HSE06 (partly with r²SCAN force constants) + T-matrix and Boltzmann transport predicts that In replacing C (InC) in 3C-SiC (defect charge +2, spin moment 3 μB, concentration 1·10²⁰ cm⁻³, neglecting scattering by free electrons and holes) (remark: the same calculation in r2SCAN missed its lab check on dopants that give free carriers; leaves out scattering by the defect's spin or reorientation; from a small supercell, whose images affect the defect strongly) has a mean phonon-defect scattering rate at 2 THz (mass perturbation only) of 1.1 ns⁻¹, a mean phonon-defect scattering rate at 3 THz (mass perturbation only) of 9.2 ns⁻¹, a mean phonon-defect scattering rate at 4 THz (mass perturbation only) of 67 ns⁻¹, a mean phonon-defect scattering rate at 6 THz (mass perturbation only) of 320 ns⁻¹, a mean phonon-defect scattering rate at 8 THz (mass perturbation only) of 85 ns⁻¹ and a mean phonon-defect scattering rate at 12 THz (mass perturbation only) of 71 ns⁻¹.
r²SCAN gives Zn-substituted GaAs (F-43m, 3.12% Zn occupancy on the Ga site, 6.9×10²⁰ cm⁻³) (neutral dopants in a periodic supercell, undoped r2SCAN lattice parameters) (remark: the same calculation in HSE06 missed its lab check) a SOC correction to m*_opt for the undoped host with rigid bands filled to the same hole density of 23 %.
r²SCAN ΔSCF on r²SCAN+rVV10 geometries gives a Si atom (bonded to 4 H, and to 2 Cu of the surface) of intact adsorbed SiH4 on bare Cu(111) slab (coverage = 1.14/nm2) (remark: not checked against measurements) a Si 2p3/2 binding energy shift relative to Si bonded to 4 H in gas-phase SiH4, with the work function of the adsorbate-free surface added of -2.14 eV, an initial-state Si 2p3/2 CLS vs Si bonded to 4 H in SiH4(g), after adding Φ of the adsorbate-free surface of 1.38 eV and a screening contribution to the Si 2p3/2 binding energy shift with respect to Si bound to 4 H in gaseous SiH4, with the work function of the adsorbate-free surface added of -3.52 eV.
RPBE on rescaled r²SCAN geometries gives one H atom captured by the Ta monovacancy in Ta2C (space group P-3m1) (remark: not checked against measurements) a log10 of the vacancy concentration per host atom required to trap 50% of the H at 100 °C of -11.1, a log10 of the vacancy concentration per host atom required to trap 50% of the H at 400 °C of -6.1 and a log10 of the vacancy concentration per host atom required to trap 50% of the H at 800 °C of -3.8.
PBEsol gives Pca2₁ HfO2 with 9.38% Ti on the cation sites (0 GPa, one Hf29Ti3O64 quasirandom supercell, spatially uniform +P to −P switching, tetragonal pathway) (remark: not checked against measurements; the tetragonal structure is distorted) an energy barrier to polarisation reversal, ΔEb of 64.1 meV per formula unit, an energy difference between the reversed and initial states at fixed dopant positions of 2.6 meV per formula unit and a spontaneous polarization Ps (half the switched charge along c) of 53.7 μC/cm².
r²SCAN ΔSCF on r²SCAN+rVV10 geometries predicts that an O atom (bonded to C and Hf; accepting an H bond from O; one of 4 alike) of intact adsorbed Hf(OMe)4 on hydroxylated α-cristobalite SiO2(101) (single silanols, 4.9 OH/nm²) (coverage = 0.61/nm2) (remark: its lab check passed, but had no case like this) has an O 1s core-electron binding energy (CEBE) from the adsorbate-free substrate's vacuum level on a scale anchored to one measured line of 536.63 eV, an O 1s BE shift from the substrate signal of -1.35 eV, an O 1s initial-state shift vs. the substrate line of -0.91 eV and a ΔBE_final(O 1s) vs. substrate peak of -0.44 eV.
r²SCAN+rVV10//rev-vdW-DF2 gives the reaction RhCl(PF3)2* + H* → Rh(PF3)2* + HCl* on Rh(111) (remark: this method puts whole depositions too far uphill; the slab's lower magnetic state isn't used) a reaction energy with each species adsorbed separately of 1.75 eV.
B2GP-PLYP-D3(BJ)//ωB97X-D3(BJ) predicts that gaseous Fe(CO)2 (name: dicarbonyliron) (remark: this method's mean absolute error is over its lab check's limit; spin-contaminated) has an adiabatic ionisation potential (AIP) of 6.83 eV.
PBEsol + non-self-consistent spin-orbit coupling on rescaled r²SCAN geometries predicts that an unsupported (111) film with a thickness of 0.67 nm, made of Nb (space group Im-3m) (7 monolayers, 300 K, transport along [10-1]) (remark: not checked against measurements; functionals differ widely on its moments) has a ballistic-limit G/W of 6.03 G₀/nm, a Sharvin conductance per unit area of 0.704 ×10¹⁵ S/m², a ballistic G/A as a fraction of the bulk value of 0.368 and a ratio of electrical conductivity to that of the bulk for a common constant relaxation time of 0.207.
r²SCAN ΔSCF on r²SCAN+rVV10 geometries predicts that a C atom (bonded to 2 H, C and S) of intact adsorbed EtSH on non-crystalline HfO2 carrying 6.7 OH per nm² of surface (coverage = 0.84/nm2) (remark: not checked against measurements; one small patch, and a learned potential made the glass) has a core-level C 1s binding-energy shift (relative to C bonded to 2 H, C and S in gaseous EtSH) of -1.13 eV, an initial-state part of the C 1s shift (relative to C bonded to 2 H, C and S in gaseous EtSH) of 0.32 eV and a final-state (screening) part of the C 1s shift (relative to C bonded to 2 H, C and S in gaseous EtSH) of -1.45 eV.
PBEsol gives B27-TiB (relaxed using the r2SCAN functional, b the shortest axis and a the longest) a resistivity–mean free path product for transport along a, constant-λ approximation of 17.8 ×10⁻¹⁶ Ω m², a ρ₀λ product along b (constant mean free path approximation) of 6.00 ×10⁻¹⁶ Ω m², a resistivity–mean free path product for transport along c, constant-λ approximation of 15.6 ×10⁻¹⁶ Ω m² and a resistivity × mean free path (constant MFP, based on direction-averaged conductivity) of 10.4 ×10⁻¹⁶ Ω m².
ωB97X-D3(BJ) gives the product adduct in the gas-phase ligand-exchange reaction of MoO2F2 with AlCl3 to give MoO2ClF and AlCl2F (spin singlet) a ΔS(298 K, 1 bar) relative to separated reactants of -166.0 J/(mol K), an O···Al separation in the additional bonding contact between the reactants of 1.88 angstrom, a bond order (Mayer) of the additional O···Al bonding interaction between the reactants of 0.62 and a Hirshfeld fragment charge (first reactant) of 0.04 e.
scalar-relativistic CCSD(T) predicts that an isolated pair of neutral Cu and Sr atoms (lowest electronic state found, classical scattering by the repulsive part of the potential, by centre-of-mass energy) (remark: not checked against measurements; less sure, as one determinant describes the pair poorly) has a σMT(E = 100 eV) of 3.86 Å², a σMT(E = 300 eV) of 2.41 Å², a σMT(E = 1000 eV) of 1.37 Å² and a σMT(E = 3000 eV) of 0.717 Å².
transition-state theory on optB88-vdW//r²SCAN+rVV10 (no better than guessing on published processes) gives the initial uptake of MoCl5 after the inhibitor aniline (100 Pa; a full layer wherever it stays) on bare Mo(110) versus α-cristobalite SiO2(101) with 4.9 NH2 per nm² (precursor partial pressure 10 Pa) (remark: r2SCAN+rVV10 missed its lab check on sticking probabilities; first steps on ideal surfaces, not a film's selectivity; the slab has a lower form; this approach missed its lab check on selectivity) a log10 of the uptake rate on Mo(110) over that on aminated cristobalite (250 °C) of 0.0 and a log10 of the uptake rate on Mo(110) over that on aminated cristobalite (550 °C) of -1.9.
CCSD(T)//ωB97X-D3(BJ) predicts that the ligand-exchange pathway from MoOCl4 + SiH(CH3)3 to MoH(O)Cl3 + SiCl(CH3)3 in the gas phase (remark: not checked against measurements) has a 298 K reaction enthalpy of -64.2 kJ/mol.
PBE0-D3(BJ) predicts that gaseous WO2Cl2 has a permanent electric dipole moment of 1.99 D, an E(HOMO) of -9.70 eV, a calculated ΔE_HOMO-LUMO of 6.40 eV, an E_ZPVE of 24.3 kJ/mol, a S°(298 K) of 344 J/(mol K) and a calculated harmonic wavenumber of the strongest IR absorption band of 1026 cm-1.